Simulation summary

O interstitial in an amorphous In-Zn mixed oxide (In:Zn = 1:5 by moles of metal), averaged over sites, Fermi level at E_C, chemical potential from ½O2
functional: HISS
remark: a learned potential made the glass; not checked against measurements, and a related check on crystals missed
E_f (q = 0): 0.69 eV
E_f (q = -2): -1.55 eV

AlHCl adsorbed on Al-terminated Al3Ta(110)
functional: optB88-vdW//rev-vdW-DF2
remark: the same calculation in rev-vdW-DF2 missed its lab check
formation energy referenced to solid aluminum and HCl gas: -1.78 eV

atomic Si adsorbed on Si-terminated TaSi2(10-12)
functional: r2SCAN+rVV10//rev-vdW-DF2
remark: the same calculation in rev-vdW-DF2 missed its lab check
energy of formation from SiH4(g) and H2(g): -0.26 eV

interstitial fluorine in amorphous InGaZnO4, site occupied as fluoride at defect charge -1, F sitting 1.96 and 2.38 Å from two Zn cations and 2.11 Å from one In, electron chemical potential at the CBM, ½F2 reference state
functional: DD-PBE0
remark: a learned potential made the glass; not checked against measurements; one site in one model
E_f (q = -1): -3.42 eV